Calculations on monoclinic Cs2NaTiF6 in C2/m, monoclinic with r2SCAN+U yield an occupation n_5p per Cs atom of 5.9, a barycentre of the filled part of the Cs 5p band referenced to the valence band edge E_v of -8.78 eV, an occupation n_3d per Ti atom of 2.0, a barycentre of the filled part of the Ti 3d band referenced to the valence band edge E_v of -3.69 eV, an occupation n_2p per F atom of 5.7 and a barycentre of the filled part of the F 2p band referenced to the valence band edge E_v of -5.50 eV.